{"compound": "LiNbO3-type lithium metatantalate", "system": "As at the Li position, μ_i = μ_i(pure element) for every species", "method": "r²SCAN with HSE06 band edges", "remark": "not checked against measurements", "formation energy with the Fermi level at midgap [eV]": 3.02, "energetically most favorable charge state, Fermi level halfway between VBM and CBM [e]": 4}
{"compound": "tetragonal rutile stannic oxide", "system": "F at the O position complexed with N at the O position, ground-state configuration in each charge state", "method": "DD-r²SCAN", "remark": "the supercell may bias an open shell's anisotropy; not checked against measurements", "lowest diagonal component of the elastic dipole tensor in its principal axes, for charge state +1 and a Fermi level at the valence band edge (positive if it swells the crystal) [eV]": -2.4, "intermediate principal value of the elastic dipole tensor (positive = expansive) for charge state +1, Fermi level at the VBM [eV]": 7.0, "highest principal component of the elastic dipole tensor, P_max (charge state +1, Fermi level at the valence band maximum, positive for expansion of the host) [eV]": 11.4}
{"compound": "InGaZnO₄ (amorphous, low density, 4.75 g/cm³)", "system": "O atom (bonded to 1 In and 2 Ga; 3.71 Å from the defect) at interstitial H (charge -1; as H on metal; nearest metals In at 1.7 Å, In at 3.0 Å, Ga at 3.2 Å, In at 3.3 Å and Zn at 3.6 Å)", "method": "LAK on r²SCAN geometries", "remark": "such values missed their lab check; a learned potential made the glass; usually not the lowest form at this charge", "oxygen-17 quadrupolar coupling C_Q [MHz]": 3.76}
{"compound": "aqueous cleavage of the Ge-O bond of Ge(GeH3)3-OH (a cluster model of germanium) by H2O2 (keeping its O-O bond)", "system": "with 3 extra explicit water molecules and 1 M etchant, via a direct route with no adduct, other than the lowest route identified", "method": "r²SCAN-D4/SMD//B3LYP-D4", "remark": "this method missed its lab check", "largest free energy barrier at 25 °C measured from the reactants or any preceding minimum [kJ/mol]": 93.7}
{"compound": "AlMe3 adsorbed on α-cristobalite SiO2(101) with 4.9 Si-H per nm²", "system": "coverage 0.61 per nm², intact", "method": "RPBE-D3//r²SCAN+rVV10", "remark": "not checked against measurements", "adsorption energy relative to ½ Al2Me6 [eV]": -0.03}
{"compound": "otherwise H-terminated Al₀.₂₅Ga₀.₇₅N(0001)", "system": "reaction NH3(g) + CH3* → NH2* + CH4(g) (exchange with a surface group; the molecule's H atom bonds to the surface group's C atom, and the rest of the molecule stays on the surface) at a surface Ga atom, H-covered to 0.75 monolayer, next to an H-covered Ga, 1.04 nm² periodic surface cell", "method": "r²SCAN+rVV10", "remark": "one random arrangement of the alloy", "R(H-C) in the transition-state geometry, new bond [Å]": 1.26, "TS bond length of the N–H bond that is cleaved [Å]": 1.57, "TS bond length of the Ga–C bond that is cleaved [Å]": 2.24, "lower bound on the TS imaginary frequency [cm^-1]": 764}
{"compound": "reaction Ru(Me-amd)2(CO)* → Ru(Me-amd)(CO)* + Me-amd* on Al-terminated RuAl(100)", "system": "Me-amd: N,N'-dimethylacetamidinate", "method": "harmonic transition-state theory on RPBE//rev-vdW-DF2", "remark": "the barrier may be too low, as DFT didn't follow the whole path", "200 °C forward rate constant, log10(k/s⁻¹)": 11.0, "300 °C forward rate constant, log10(k/s⁻¹)": 11.5, "400 °C forward rate constant, log10(k/s⁻¹)": 11.8, "log10 of the site-normalized backward rate constant in s⁻¹ at unit coverages, 300 °C": 0.5}
{"compound": "monoclinic HfO2", "space_group": "P21/c", "system": "interstitial Cu, charge +3, atom: O with 1 Cu at 1.83 Å and 3 Hf at 2.18 to 2.24 Å, 1.8 Å from the defect", "method": "PBEsol ΔSCF on r²SCAN geometries", "remark": "such values missed their lab check; less sure, as charge may have moved towards the hole", "O 1s BE shift referenced to the same crystallographic site in the pristine host [eV]": 1.44, "O 1s core-level binding energy shift relative to the average over O sites in the perfect crystal [eV]": 1.20}